Computed values

Al3GaIn2Sb5As (Cm) by mBJ -> directional harmonic mean hole mass ⟨1/m_h*⟩⁻¹ 0.161 m_e
Cd2Mg5Se7 (Immm) by MS2 -> directional harmonic mean hole mass ⟨1/m_h*⟩⁻¹ 0.878 m_e
Sb2OTe2 (C2/m), nanosheet, 2-layer by PBE+D3(BJ) -> directional harmonic mean hole mass ⟨1/m_h*⟩⁻¹ 0.444 m_e
TiHfSrBaO6 (Cm) by PW91 (remark: doubtful) -> directional harmonic mean hole mass ⟨1/m_h*⟩⁻¹ 1.240 m_e
rhombohedral chromium(III) chloride by LDA (remark: doubtful) -> directional harmonic mean hole mass ⟨1/m_h*⟩⁻¹ 2.619 m_e
PbSiN2 (P3m1) by SCAN -> directional harmonic mean hole mass ⟨1/m_h*⟩⁻¹ 0.418 m_e
Ag4SeSO8 (F222) by mBJ -> directional harmonic mean hole mass ⟨1/m_h*⟩⁻¹ 2.872 m_e
Mg2Cd2SeS3 (Cm) by PBE+D3(BJ) -> directional harmonic mean hole mass ⟨1/m_h*⟩⁻¹ 0.603 m_e
In3GaSbP3 (R3m) by r2SCAN -> directional harmonic mean hole mass ⟨1/m_h*⟩⁻¹ 0.119 m_e, isotropic shear modulus μ (Hill approximation) 33.63 GPa, aggregate Young's modulus Y (VRH) 85.79 GPa, maximum phonon frequency at Γ (simulation cell) 312.7 cm⁻¹, alloy formation enthalpy from the P-43m parent compounds In4SbP3 and Ga4SbP3 15.96 meV/atom, Poisson's ratio (Voigt–Reuss–Hill average) 0.276
ZnMgSi2O6 (I222) by PBEsol -> directional harmonic mean hole mass ⟨1/m_h*⟩⁻¹ 2.573 m_e, alloy formation enthalpy from the Ibam parent compounds ZnSiO3 and MgSiO3 -3.662 meV/atom
BiVNa2O6 (R3) by mBJ (remark: doubtful) -> directional harmonic mean hole mass ⟨1/m_h*⟩⁻¹ 2.616 m_e
SiO2 (P6422) by r2SCAN (remark: doubtful) -> directional harmonic mean hole mass ⟨1/m_h*⟩⁻¹ 2.768 m_e
AlGaTe2 (P3m1) by r2SCAN+D3(BJ) -> directional harmonic mean hole mass ⟨1/m_h*⟩⁻¹ 0.386 m_e
TiHfSr2O6 (I4/m) by PBEsol (remark: doubtful) -> directional harmonic mean hole mass ⟨1/m_h*⟩⁻¹ 1.783 m_e
Ag2P2Te3S3 (Cm) by PBE+D3(BJ) (remark: doubtful) -> directional harmonic mean hole mass ⟨1/m_h*⟩⁻¹ 1.190 m_e
Sn4Se5S3 (Cm), nanosheet, 2-layer by r2SCAN+D3(BJ)-ATM -> directional harmonic mean hole mass ⟨1/m_h*⟩⁻¹ 0.421 m_e